Calculated properties

r²SCAN gives LaPdAlGe2 in I-4m2, tetragonal a V_zz at the Ge nucleus of 9.71 ×10²¹ V/m², an asymmetry parameter η of the Ge EFG tensor of 0.30, a Ge quadrupolar coupling constant C_Q (absolute value) of 46.0 MHz and a highest-frequency Ge NQR line of 7.61 MHz. r²SCAN gives ScTiSi in P-62m a V_zz at the Sc nucleus of -0.91 ×10²¹ V/m², an asymmetry parameter η of the Sc EFG tensor of 0.74, a Sc quadrupolar coupling constant C_Q (absolute value) of 4.83 MHz, a highest-frequency Sc NQR line of 0.973 MHz, a V_zz at the Ti nucleus of -2.39 ×10²¹ V/m² and an asymmetry parameter η of the Ti EFG tensor of 0.14. r2SCAN+rVV10 predicts that Cs3KI4 in Cmmm has a V_zz at the K nucleus of 0.24 ×10²¹ V/m², an asymmetry parameter η of the K EFG tensor of 0.39, a K quadrupolar coupling constant C_Q (absolute value) of 0.343 MHz and a highest-frequency K NQR line of 0.176 MHz. r²SCAN gives SrIrSn in C2/m, monoclinic a V_zz at the Sr nucleus of -6.89 ×10²¹ V/m², an asymmetry parameter η of the Sr EFG tensor of 0.30, a Sr quadrupolar coupling constant C_Q (absolute value) of 50.8 MHz, a highest-frequency Sr NQR line of 8.41 MHz, a V_zz at the Sn nucleus of 22.4 ×10²¹ V/m² and an asymmetry parameter η of the Sn EFG tensor of 0.65. r²SCAN predicts that Ti6BP2 in P-62m, hexagonal has a V_zz at the B nucleus of -0.76 ×10²¹ V/m², an asymmetry parameter η of the B EFG tensor of 0.00, a B quadrupolar coupling constant C_Q (absolute value) of 0.742 MHz, a highest-frequency B NQR line of 0.371 MHz, a V_zz at the P nucleus of 0.51 ×10²¹ V/m² and an asymmetry parameter η of the P EFG tensor of 0.00. r²SCAN predicts that ordered Mg0.5Cd0.5GeO3 in C2/c, monoclinic has a V_zz at the Mg nucleus of -2.88 ×10²¹ V/m², an asymmetry parameter η of the Mg EFG tensor of 0.08, a Mg quadrupolar coupling constant C_Q (absolute value) of 13.9 MHz, a highest-frequency Mg NQR line of 4.15 MHz, a V_zz at the Cd nucleus of 5.61 ×10²¹ V/m² and an asymmetry parameter η of the Cd EFG tensor of 0.94. r²SCAN predicts that Mg5Al2 in C2/m, monoclinic has a V_zz at the Al nucleus of 0.69 ×10²¹ V/m², an asymmetry parameter η of the Al EFG tensor of 0.43, an Al quadrupolar coupling constant C_Q (absolute value) of 2.45 MHz and a highest-frequency Al NQR line of 0.710 MHz. r²SCAN gives RuPd3In4 in P4/mmm, tetragonal a V_zz at the Ru nucleus of 2.08 ×10²¹ V/m², an asymmetry parameter η of the Ru EFG tensor of 0.00, a Ru quadrupolar coupling constant C_Q (absolute value) of 23.2 MHz and a highest-frequency Ru NQR line of 6.95 MHz. r²SCAN predicts that Rh2In2Ga in Immm, orthorhombic has a V_zz at the Ga nucleus of 17.7 ×10²¹ V/m², an asymmetry parameter η of the Ga EFG tensor of 0.56, a Ga quadrupolar coupling constant C_Q (absolute value) of 73.0 MHz and a highest-frequency Ga NQR line of 38.4 MHz. r²SCAN predicts that AgBi(SO4)2 in R-3 has a V_zz at the Ag nucleus of -1.35 ×10²¹ V/m², an asymmetry parameter η of the Ag EFG tensor of 0.00, a V_zz at the Bi nucleus of -2.42 ×10²¹ V/m², an asymmetry parameter η of the Bi EFG tensor of 0.00, a Bi quadrupolar coupling constant C_Q (absolute value) of 24.7 MHz and a highest-frequency Bi NQR line of 4.11 MHz. r²SCAN predicts that CaAg3Al2 in P6/mmm, hexagonal has a V_zz at the Al nucleus of -2.07 ×10²¹ V/m², an asymmetry parameter η of the Al EFG tensor of 0.00, an Al quadrupolar coupling constant C_Q (absolute value) of 7.34 MHz and a highest-frequency Al NQR line of 2.20 MHz. r²SCAN gives Sr2Zn3Ga5 in P-4m2, tetragonal a V_zz at the Sr nucleus of 2.29 ×10²¹ V/m², an asymmetry parameter η of the Sr EFG tensor of 0.50, a Sr quadrupolar coupling constant C_Q (absolute value) of 16.9 MHz and a highest-frequency Sr NQR line of 2.76 MHz. r²SCAN gives MgPd3Al3 in R-3m a V_zz at the Mg nucleus of 2.21 ×10²¹ V/m², an asymmetry parameter η of the Mg EFG tensor of 0.00, a Mg quadrupolar coupling constant C_Q (absolute value) of 10.6 MHz, a highest-frequency Mg NQR line of 3.18 MHz, a V_zz at the Pd nucleus of 3.23 ×10²¹ V/m² and an asymmetry parameter η of the Pd EFG tensor of 0.14. r²SCAN predicts that CaNi2AsP in I4mm, tetragonal has a V_zz at the P nucleus of 6.52 ×10²¹ V/m² and an asymmetry parameter η of the P EFG tensor of 0.00. r²SCAN gives Y2VMoSi2C in Cm, monoclinic a V_zz at the V nucleus of -5.52 ×10²¹ V/m², an asymmetry parameter η of the V EFG tensor of 0.29, a V quadrupolar coupling constant C_Q (absolute value) of 6.94 MHz, a highest-frequency V NQR line of 1.47 MHz, a V_zz at the Mo nucleus of -10.1 ×10²¹ V/m² and an asymmetry parameter η of the Mo EFG tensor of 0.45. r²SCAN gives La2FeN3 in C2/c, monoclinic a V_zz at the Fe nucleus of 3.07 ×10²¹ V/m² and an asymmetry parameter η of the Fe EFG tensor of 0.81. r²SCAN gives Cr4Mn in C2/m, monoclinic a V_zz at the Mn nucleus of -1.01 ×10²¹ V/m², an asymmetry parameter η of the Mn EFG tensor of 0.09, a Mn quadrupolar coupling constant C_Q (absolute value) of 8.03 MHz and a highest-frequency Mn NQR line of 2.40 MHz. r²SCAN predicts that PSN in P21/c, monoclinic has a V_zz at the Pb nucleus of -8.59 ×10²¹ V/m², an asymmetry parameter η of the Pb EFG tensor of 0.37, a V_zz at the Sc nucleus of 0.62 ×10²¹ V/m², an asymmetry parameter η of the Sc EFG tensor of 0.71, a Sc quadrupolar coupling constant C_Q (absolute value) of 3.29 MHz and a highest-frequency Sc NQR line of 0.668 MHz. r²SCAN gives allabogdanite (diiron phosphide) a V_zz at the P nucleus of 3.39 ×10²¹ V/m² and an asymmetry parameter η of the P EFG tensor of 0.85. r²SCAN predicts that Sr3Pd20Ge6 in Fm-3m has a V_zz at the Ge nucleus of 4.34 ×10²¹ V/m², an asymmetry parameter η of the Ge EFG tensor of 0.00, a Ge quadrupolar coupling constant C_Q (absolute value) of 20.6 MHz and a highest-frequency Ge NQR line of 3.43 MHz. r²SCAN predicts that Sc2WO6 in P42/mnm, tetragonal has a V_zz at the Sc nucleus of 1.76 ×10²¹ V/m², an asymmetry parameter η of the Sc EFG tensor of 0.08, a Sc quadrupolar coupling constant C_Q (absolute value) of 9.34 MHz, a highest-frequency Sc NQR line of 2.00 MHz, a V_zz at the W nucleus of -11.3 ×10²¹ V/m² and an asymmetry parameter η of the W EFG tensor of 0.51. r²SCAN predicts that Sc4Pd3Zn2 in C2/m has a V_zz at the Zn nucleus of 2.98 ×10²¹ V/m², an asymmetry parameter η of the Zn EFG tensor of 0.52, a Zn quadrupolar coupling constant C_Q (absolute value) of 8.79 MHz and a highest-frequency Zn NQR line of 2.51 MHz. r2SCAN+U+rVV10 gives Fr3TiCl6 in C2/c, monoclinic a V_zz at the Ti nucleus of 8.82 ×10²¹ V/m², an asymmetry parameter η of the Ti EFG tensor of 0.08, a Ti quadrupolar coupling constant C_Q (absolute value) of 52.6 MHz and a highest-frequency Ti NQR line of 11.3 MHz. r²SCAN gives La2Ni4Zn5 in Fmmm, orthorhombic a V_zz at the La nucleus of 10.8 ×10²¹ V/m², an asymmetry parameter η of the La EFG tensor of 0.43, a La quadrupolar coupling constant C_Q (absolute value) of 54.0 MHz, a highest-frequency La NQR line of 11.3 MHz, a V_zz at the Ni nucleus of -1.46 ×10²¹ V/m² and an asymmetry parameter η of the Ni EFG tensor of 0.48.